Computed values

| formula | symmetry | system | theory | relaxed interlayer spacing d_1,2 (layers numbered from the top) [angstrom] | relaxed interlayer spacing d_2,3 (layers numbered from the top) [angstrom] | relaxed interlayer spacing d_3,4 (layers numbered from the top) [angstrom] |
|---|---|---|---|---|---|---|
| Pt | Fm-3m | free-standing 1.11 nm thick (110) film, 8 atomic layers | GGA-PBEsol | 1.171 | 1.492 | 1.356 |
| Ni$_2$Si (dinickel silicide) | No. 62 | freestanding 0.7 nm thick membrane with (001) surface orientation, made, 12-atomic-layer slab, Ni-terminated on both sides, unrelaxed spacing of 0.64 Å to the subsurface Si layer | r²SCAN | 0.423 | 0.398 | 0.811 |